With mBJ, we obtain for Al1 As2 In3 Sb2 in Cmm2 a directionally averaged hole effective mass (harmonic mean) of 0.140 m0. With r2SCAN, we obtain for Pb1 S4 Te1 Zn4 in R3m a V/N of 23.8 Å3/atom. Calculations on Nb1 Ni2 Ti1 Zn2 in P-3m1 (under 10 GPa) with HSE06 yield a V/N of 12.7 Å3/atom. Calculations on Co5 Nb1 in Cmmm (using the NbIr5 cell parameters) with MACE-MPA-0 (machine-learned potential) (remark: without LO-TO splitting) yield a maximum zone-center phonon frequency (no LO-TO splitting) of 136 cm⁻¹. Calculations on Ag1 Lu1 Se2 in P2/m with vdW-DF2 (remark: doubtful: it includes the strain energy of another functional's geometry) yield a formation energy per atom of -1.15 eV atom⁻¹. With SevenNet-0 (machine-learned potential), we obtain for Co1 Cu1 In3 in P3m1 a formation energy per atom of 0.03 eV atom⁻¹. Calculations on Ag1 Cu3 V6 in Amm2 with LDA (remark: doubtful: it includes the strain energy of another functional's geometry) yield a formation energy per atom of 0.09 eV atom⁻¹. Calculations on Mo3 Ti1 in P4/mmm with OFR2 yield a calculated bandgap energy of 0.00 eV. With BEEF-vdW, we obtain for As3 In4 P1 in P3m1 a calculated bandgap energy of 0.00 eV. Calculations on As1 K4 Na2 P1 in P-6m2 with HSE06 yield a density of 2.027 g/cm^3, an avg. NN distance rNN of 3.240 Å, an a of 5.278 Å, a unit-cell edge length c of 10.47 Å and an average distance from the As site to its 3 nearest neighbors of 3.047 Å. Calculations on Ag1 Ni7 in Fm-3m with PBEsol (remark: without LO-TO splitting) yield a maximum zone-center phonon frequency (no LO-TO splitting) of 324 cm⁻¹. Calculations on FeSi2 in P4/mmm (+1% uniaxial strain along [001]) with r2SCAN (remark: without LO-TO splitting) yield a maximum zone-center phonon frequency (no LO-TO splitting) of 540 cm⁻¹. Calculations on Mo2 Ta3 W1 in P4/mmm with r2SCAN (remark: without LO-TO splitting) yield a maximum zone-center phonon frequency (no LO-TO splitting) of 231 cm⁻¹. With HSE06, we obtain for rutile GeO2 in P42/mnm (+2% [110] uniaxial strain, lateral dimensions fixed) a calculated minimum direct band gap of 3.551 eV. As measured, unstrained GeO2 (rutile, P42/mnm) has a band gap of 4.68 eV. Calculations on Pd2AuIn in P4/mmm with r2SCAN (remark: doubtful) yield a mean carrier speed at the Fermi energy of 5.652 10⁵ m/s. Calculations on BaSeO3 in P21/m with r2SCAN (remark: without LO-TO splitting) yield a maximum zone-center phonon frequency (no LO-TO splitting) of 803 cm⁻¹. With HSE06, we obtain for B1 Ga3 P4 in P-4m2 ((001)-plane biaxial strain: +1.5%) a calculated bandgap energy of 1.36 eV. Calculations on Au2 S3 Te1 in Cc with PET-OMAD-S (machine-learned potential) (remark: without LO-TO splitting) yield a maximum zone-center phonon frequency (no LO-TO splitting) of 347 cm⁻¹. With TASK, we obtain for O9 Sr3 Y4 in R3 an effective mass of electrons of 0.59 m0. Calculations on chalcopyrite CuBSe2 ((001)-plane biaxial strain: +1.5%) with PBEsol yield a minimum optical phonon frequency ω_min at the Γ point (imaginary modes negative) of 72.17 cm⁻¹. With MACE-MPA-0 (machine-learned potential), we obtain for Li1 N1 O2 in Imm2 a V/N of 10.7 Å3/atom. With r²SCAN+rVV10, we obtain for Co1 Ga1 La2 Sb1 in P4/mmm a formation energy per atom of -0.74 eV atom⁻¹. Calculations on Au2 Cu1 In1 Sb2 in R3m with PBEsol yield a V/N of 22.4 Å3/atom. Calculations on C1 Hf1 Mo2 N2 in I4mm with HSE06 yield a calculated bandgap energy of 0.00 eV. Calculations on Li2ScTlS2Se2 in P1 (-0.75% uniaxial strain along [010]) with HSE06 yield a distance from thallium to the furthest atom in its first coordination sphere of 2.640 Å and a mean transverse strain ε_trans of 0.297 %. With HSE06, we obtain for D022 MoNi3 a DOS near EF (about ±0.2 eV) of 0.540 states/eV per atom and a mean carrier speed at the Fermi energy of 4.376 10⁵ m/s. With MACE-MPA-0 (machine-learned potential), we obtain for Ca4 Sc1 Se6 Y1 in C2/m a V/N of 24.8 Å3/atom. Calculations on CeAgGe in P63mc with rev-vdW-DF2 yield a formation energy per atom of -0.50 eV atom⁻¹. With PBEsol, we obtain for Ba1 In3 Pt1 in I4mm (remark: without LO-TO splitting) a maximum zone-center phonon frequency (no LO-TO splitting) of 163 cm⁻¹. With HSE06, we obtain for RbAu2PS4 in I222 (on the lattice of RbAu2PSe4) a calculated minimum direct band gap of 3.213 eV. With OFR2, we obtain for Ge2 Ni1 Y1 in R-3m a V/N of 17.4 Å3/atom. With MS1, we obtain for Ag2CdSnSe4 in I-42m a V/N of 28.1 Å3/atom.